HSE06 hybrid DFT predicts that a neutral W-on-Hf antisite in HfWC (P31m) (27-atom cell, from the pure elements) (remark: doubtful: it includes the strain energy of another functional's geometry) has an energy of formation of 0.9 eV. DFT (PBEsol) predicts that a thin (110)-oriented layer of ordered W0.4Mo0.6 (ca. 9 Å thick, outermost molybdenum exchanged for cobalt) has an electron work function of 4.6 eV. r2SCAN+rVV10 predicts that Sn2NiF6 (P-3) (remark: doubtful: it includes the strain energy of another functional's geometry) has a formation energy from the elements of -2.3 eV atom⁻¹. r2SCAN meta-GGA gives Tl2SeCl2Br4 (101) (I4/m, #87) (17.4-Å-thick slab) a valence band maximum below the vacuum level of 6.9 eV. r2SCAN meta-GGA gives a Sr-on-Ca substitution (Sr_{Ca}) in Ca2Ni4InSb3 (C222, #21) (substituted fraction x = 1/6) a DOS near E_F (about ±0.4 eV) of 0.531 states/eV per atom. r2SCAN meta-GGA predicts that the (11-20) surface of PtPd2Ge4 (R-3m) (3.9 Å film) has a ⟨d_NN⟩ of 2.456 Å, a vertical distance between the film's topmost and bottommost nuclei of 2.513 Å and a minimum interatomic distance of 2.451 Å. r2SCAN meta-GGA gives Ag4Zn5Al (110) (P4/mmm, #123) (3.9-Å-thick slab) an electron work function of 4.3 eV. DFT (PBEsol) predicts that a neutral W antisite on the Ta site (W_{Ta}) (site 2 of 2) in Ta2W3MoN6 (Cm, #8) (36-atom supercell) has a DOS near E_F (about ±0.4 eV) of 0.465 states/eV per atom. r2SCAN+D3(BJ) gives ScZr5N6 (010) (C2/m, #12) (4.8-Å-thick slab) an electron work function of 2.9 eV. DFT-LDA gives In substituting for Al in Ag4Zn2Al (Cmmm) (1 in 4) (remark: doubtful) a DOS near E_F (about ±0.4 eV) of 0.276 states/eV per atom. HSE06 hybrid DFT predicts that a thin (10-10)-oriented layer of Hf3RhPd2Al3 (thickness t ≈ 12 Å (ordered-cell indices), Ag substitution at the outermost Pd sites) has a DOS near E_F (about ±0.2 eV) of 0.464 states/eV per atom. r2SCAN+D3(BJ)+SOC predicts that an As-on-Se substitution (As_{Se}) (3-fold site) in KCuZrSe3 (Cmcm, #63) (substituted fraction x = 1/18) (remark: doubtful: it includes the strain energy of another functional's geometry) has a substitution energy E_sub of 2.0 eV. r2SCAN meta-GGA predicts that Th2Ge (101) (I4/mcm, #140) (11.6-Å-thick slab) has an electron work function of 2.9 eV. revPBE0 predicts that a neutral Na antisite on the Bi site (Na_{Bi}) (11-fold site) in ordered Cs0.5Na2.5Bi (P3m1, #156) (32-atom supercell) has a total magnetization of the cell of 0.000 μB and a maximum spin magnetic moment on a single atom of 0.001 μB. DFT (PBEsol) predicts that NiAu4 (100) (I4/m, #87) (9.5-Å-thick slab) has an electron work function of 5.1 eV. HSEsol gives the (001) facet of cesium diiodobromide (CsI2Br) (Pnma, #62) (9.7-Å-thick slab) (remark: doubtful: it includes the strain energy of another functional's geometry) a specific surface energy of 0.1 J m⁻². HSE06 hybrid DFT predicts that PtAg3 (P-6m2, #187) has a DOS near E_F (about ±0.4 eV) of 0.279 states/eV per atom. HSE06 hybrid DFT gives Ga3Al2As3Sb2 (Cm, #8) a formation energy from the elements of -0.4 eV atom⁻¹. r2SCAN meta-GGA predicts that a neutral vacant Cu site (Va_{Cu}) in Ta4Cu3 (P6/mmm, #191) (28-atom supercell) has a DOS near E_F (about ±0.4 eV) of 0.799 states/eV per atom. SevenNet-0 (machine-learned potential) predicts that TiRh3 (P6_3/mmc, #194) has a formation energy from the elements of -0.6 eV atom⁻¹. DFT (PBEsol) gives Ag4Al3 (001) (C2/m, #12) (13.0-Å-thick slab) an electron work function of 4.1 eV. DFT-LDA predicts that ordered CoGa0.75Al0.25 (110) (P4/mmm, #123) (10.0-Å-thick slab) (remark: doubtful: it includes the strain energy of another functional's geometry) has a specific surface energy of 2.1 J m⁻². HSE06 hybrid DFT predicts that Ba2HgAsSb (P2_1/m, #11) has a minimum interatomic distance of 2.570 Å. DFT (PBEsol) predicts that Sc8As3SeS4 (R-3m, #166) has a DOS near E_F (about ±0.4 eV) of 0.407 states/eV per atom. r2SCAN meta-GGA gives ordered Ga0.625Al0.375Sb (Cmm2, #35) a lattice parameter along the a axis of 8.697 Å, a lattice constant b of 8.698 Å and a unit-cell parameter c of 12.30 Å. HSE06 hybrid DFT gives CsC2N5 (001) (C2/c, #15) (12.0-Å-thick slab) a CBM depth below vacuum of 1.5 eV. r2SCAN meta-GGA gives IrAgGe2 (100) (Pmn2_1, #31) (7.4-Å-thick slab) (remark: doubtful: it includes the strain energy of another functional's geometry) a specific surface energy of 0.8 J m⁻². HSE06 hybrid DFT gives an In-on-Sb substitution (In_{Sb}) in Y5Sb3 (P6_3/mcm, #193) (substituted fraction x = 1/12) (remark: doubtful: it includes the strain energy of another functional's geometry) a substitution energy E_sub of 1.3 eV. DFT-LDA predicts that ZnSb2 (001) (P2_1/c, #14) (12.9-Å-thick slab) has a valence band maximum below the vacuum level of 5.0 eV. DFT (PBEsol) gives the (11-20) facet of iridium monoboride (IrB) (P-6m2, #187) (4.5-Å-thick slab) a specific surface energy of 2.6 J m⁻². HSE06 hybrid DFT gives the (010) surface of YScInN3 (Pmmn) (7.1 Å film) a ⟨d_NN⟩ of 2.284 Å, a vertical distance between the film's topmost and bottommost nuclei of 4.784 Å and a minimum interatomic distance of 2.165 Å. HSE03 gives Au2Al (110) (Fm-3m, #225) (17.0-Å-thick slab) a DOS near E_F (about ±0.2 eV) of 0.303 states/eV per atom.